First-principles data

compound; symmetry; case; theory; result; experiment
BiSbSe3; Pnma; -; PBEsol; "lattice constant a 11.64 Å; lattice constant b 4.044 Å; lattice constant c 11.43 Å; density 7.007 g/cm³; mean distance to the nearest neighbour 2.731 Å; shortest distance between two atoms 2.635 Å"; -
TiO2 (titanium dioxide); Pnma; -; PBEsol; "lattice constant a 5.917 Å; lattice constant b 3.723 Å; lattice constant c 9.008 Å; density 2.674 g/cm³; mean distance to the nearest neighbour 1.824 Å; shortest distance between two atoms 1.769 Å"; TiO2 (phase not stated): density 4.25 g/cm³ (theoretical density)
beta-germanium nitride; P63/m; Bi atom occupying a Ge lattice site, 1 in 12; PBEsol; "lattice constant a 8.171 Å; lattice constant c 3.136 Å; mean distance from the doped site to its 4 nearest neighbours 2.147 Å; change in volume per atom 3.724 %"; -
GeSi6; P1; -; PBEsol; "lattice constant a 3.875 Å; lattice constant b 6.700 Å; lattice constant c 11.60 Å"; -
WNbSi4; C2/m; -; PBE; "lattice constant a 8.666 Å; lattice constant b 3.257 Å; lattice constant c 6.513 Å"; -
Al6P5N; P31m; -; PBE; "lattice constant a 6.495 Å; lattice constant c 6.133 Å"; -
Sc2O3 (scandium oxide); C2/m; N atom occupying an O lattice site (4-fold site), 1 in 18; r2SCAN; "lattice constant a 11.85 Å; lattice constant b 3.157 Å; lattice constant c 6.786 Å; mean distance from the doped site to its 4 nearest neighbours 2.178 Å; change in volume per atom 0.653 %"; -
Hf2ZrTiN4; I4/mmm; Se substituting for N (next to 2 Hf, 2 Ti and 2 Zr), 1 in 16; PBEsol; "lattice constant a 4.511 Å; lattice constant c 9.044 Å; mean distance from the doped site to its 6 nearest neighbours 2.486 Å; change in volume per atom 4.391 %"; -
In2Ga3Sb5; C2; Be substituting for Ga (site 2 of 2), 1 in 9; r2SCAN; "lattice constant a 13.96 Å; lattice constant b 6.259 Å; lattice constant c 9.883 Å; mean distance from the doped site to its 4 nearest neighbours 2.479 Å; change in volume per atom -1.873 %"; -
GeSi7; Fmm2; -; PBE; "lattice constant a 7.790 Å; lattice constant b 7.797 Å; lattice constant c 11.00 Å; density 2.675 g/cm³; mean distance to the nearest neighbour 2.376 Å; mean distance from Ge to its 4 nearest neighbours 2.423 Å"; -
β-lithium aluminate; -; Cd atom occupying a Li lattice site, 1 in 8; PBEsol; "lattice constant a 5.327 Å; lattice constant b 6.402 Å; lattice constant c 5.001 Å; mean distance from the doped site to its 4 nearest neighbours 2.294 Å; change in volume per atom 5.307 %"; -
Ga4Al2N3P3; Cm; -; PBEsol; "lattice constant a 12.97 Å; lattice constant b 3.507 Å; lattice constant c 8.322 Å; β of the conventional cell 105.7 °"; -
MgGeN2 (magnesium germanium nitride); R-3m; S atom occupying a N lattice site, 1 in 14; PBEsol; "lattice constant a 3.028 Å; lattice constant c 15.24 Å; mean distance from the doped site to its 6 nearest neighbours 2.345 Å; change in volume per atom 6.545 %"; -
GeTe (germanium telluride); Pnma; -; PBE; "lattice constant a 12.11 Å; lattice constant b 4.230 Å; lattice constant c 4.300 Å; density 6.036 g/cm³; mean distance to the nearest neighbour 2.881 Å; shortest distance between two atoms 2.881 Å"; GeTe (R3m): density 6.19 g/cm³ (298 K)
CaGaGeH; P3m1; Si atom occupying a Ga lattice site, 1 in 9; PBE; "lattice constant a 4.167 Å; lattice constant c 4.790 Å; mean distance from the doped site to its nearest neighbour 1.622 Å; change in volume per atom -0.321 %"; -
K4BePAs; R3m; -; PBE; "lattice constant a 5.663 Å; lattice constant c 25.67 Å"; -